Computed values

amorphous gallium-zinc oxide (1:5 Ga:Zn), Zn atom (bonded to 4 O; 3.89 Å from the defect) (the higher in shift of 2 such) at interstitial H (charge +1; as a hydroxyl; nearest metals Zn at 2.6 Å, Zn at 2.7 Å, Zn at 2.8 Å, Zn at 3.0 Å and Zn at 3.0 Å)
functional: r²SCAN
remark: not checked against measurements; a learned potential made the glass; includes a lasting rearrangement of the glass; without the cell's charged background, about 0.2 eV higher per unit of positive charge; with the core hole its sign may differ
initial-state Zn 1s core-level shift (CLS) from the mean Zn binding energy in the defect-free film: -0.20 eV
initial-state Zn 1s core-level binding energy shift relative to the same atom in the defect-free structure: -0.01 eV

amorphous indium-zinc oxide (1:3 In:Zn), Zn atom (bonded to 4 O; 2.49 Å from the defect) at interstitial H (charge +1; as a hydroxyl; nearest metals Zn at 2.3 Å, Zn at 2.3 Å, Zn at 2.5 Å, Zn at 2.5 Å and In at 2.6 Å)
functional: r²SCAN
remark: not checked against measurements; a learned potential made the glass; without the cell's charged background, about 0.2 eV higher per unit of positive charge; with the core hole its sign may differ
initial-state Zn 1s core-level shift (CLS) from the mean Zn binding energy in the defect-free film: -0.12 eV
initial-state Zn 1s core-level binding energy shift relative to the same atom in the defect-free structure: 0.10 eV

amorphous oxide with a metal composition of In:Ga:Zn = 1:1:2, Zn atom (bonded to 4 O; 3.12 Å from the defect) at an O vacancy holding one H (charge -1; as H on metal; the missing O was bonded to 1 In, 1 Ga and 2 Zn; nearest metals In at 1.7 Å, In at 2.1 Å, Zn at 2.2 Å, Ga at 2.7 Å and Zn at 3.2 Å)
functional: r²SCAN
remark: not checked against measurements; a learned potential made the glass; metals trap two of the electrons, and in HSE06 such forms are almost never as stable as charge +1; includes a lasting rearrangement of the glass; without the cell's charged background, about 0.2 eV higher per unit of positive charge; with the core hole its sign may differ
initial-state Zn 1s core-level shift (CLS) from the mean Zn binding energy in the defect-free film: -0.30 eV
initial-state Zn 1s core-level binding energy shift relative to the same atom in the defect-free structure: 0.23 eV

amorphous oxide with a metal composition of In:Ga:Zn = 2:1:1, Zn atom (neighbours O at 1.94, 1.98 and 1.98 Å; H at 1.61 Å; nearest metal Zn at 2.82 Å; 1.61 Å from the defect) at interstitial H (charge -1; as H on metal; nearest metals Zn at 1.6 Å, Zn at 1.7 Å, In at 2.6 Å, Ga at 2.9 Å and Zn at 3.2 Å)
functional: r²SCAN
remark: not checked against measurements; a learned potential made the glass; usually not the lowest form at this charge; includes a lasting rearrangement of the glass; without the cell's charged background, about 0.2 eV higher per unit of positive charge; with the core hole its sign may differ
initial-state Zn 1s core-level shift (CLS) from the mean Zn binding energy in the defect-free film: 0.58 eV
initial-state Zn 1s core-level binding energy shift relative to the same atom in the defect-free structure: 0.51 eV

amorphous gallium-zinc oxide (1:1 Ga:Zn), Zn atom (bonded to 4 O; 3.80 Å from the defect) at an O vacancy (charge 0; the missing O was bonded to 2 Ga and 2 Zn; nearest metals Zn at 1.7 Å, Ga at 1.8 Å, Ga at 1.8 Å, Zn at 2.6 Å and Zn at 3.1 Å)
functional: r²SCAN
remark: not checked against measurements; a learned potential made the glass; with the core hole its sign may differ
initial-state Zn 1s core-level shift (CLS) from the mean Zn binding energy in the defect-free film: -0.82 eV
initial-state Zn 1s core-level binding energy shift relative to the same atom in the defect-free structure: -0.08 eV

amorphous oxide with a metal composition of In:Ga:Zn = 1:1:4, Zn atom (bonded to 4 O; 3.32 Å from the defect) at an O vacancy holding two H (charge +2; as one H on metal and a hydroxyl; the missing O was bonded to 4 Zn; nearest metals Zn at 2.0 Å, Zn at 2.3 Å, Zn at 2.3 Å, Zn at 2.3 Å and Zn at 3.5 Å)
functional: r²SCAN
remark: not checked against measurements; a learned potential made the glass; without the cell's charged background, about 0.2 eV higher per unit of positive charge; with the core hole its sign may differ
initial-state Zn 1s core-level shift (CLS) from the mean Zn binding energy in the defect-free film: -0.19 eV
initial-state Zn 1s core-level binding energy shift relative to the same atom in the defect-free structure: -0.07 eV

reduced-density amorphous InGaZnO4 (ρ = 5.24 g cm⁻³), Zn atom (bonded to 4 O; 3.16 Å from the defect) at an O vacancy holding one H (charge -1; as H on metal; the missing O was bonded to 1 In, 1 Ga and 1 Zn; nearest metals In at 1.5 Å, Ga at 1.7 Å, Zn at 1.9 Å, Zn at 3.4 Å and Zn at 3.4 Å)
functional: r²SCAN
remark: not checked against measurements; a learned potential made the glass; metals trap two of the electrons, and in HSE06 such forms are almost never as stable as charge +1; without the cell's charged background, about 0.2 eV higher per unit of positive charge; with the core hole its sign may differ
initial-state Zn 1s core-level shift (CLS) from the mean Zn binding energy in the defect-free film: 0.08 eV
initial-state Zn 1s core-level binding energy shift relative to the same atom in the defect-free structure: 0.01 eV

amorphous oxide with a metal composition of In:Ga:Zn = 2:1:2, Zn atom (bonded to 4 O; 3.51 Å from the defect) at an O vacancy (charge 0; the missing O was bonded to 2 In and 2 Zn; nearest metals Zn at 1.6 Å, Zn at 1.7 Å, In at 1.9 Å, In at 2.6 Å and Ga at 3.4 Å)
functional: r²SCAN
remark: not checked against measurements; a learned potential made the glass; with the core hole its sign may differ
initial-state Zn 1s core-level shift (CLS) from the mean Zn binding energy in the defect-free film: -0.16 eV
initial-state Zn 1s core-level binding energy shift relative to the same atom in the defect-free structure: -0.12 eV